Calculated properties

Within DFT (r2SCAN), RuFe3Sc2 (space group R-3m, #166) is found to have a 450 nm reflectance of 55 %, a 550 nm reflectance of 56 %, a 633 nm reflectance of 63 % and a 650 nm reflectance of 64 %.